Computed values

When Cs₂AgNbTe₄ (C2) is calculated with r²SCAN+rVV10, the theoretical density is 5.19 g/cc, the decomposition energy (negative if stable) is 7 meV/atom and the E_coh is 3.50 eV per atom.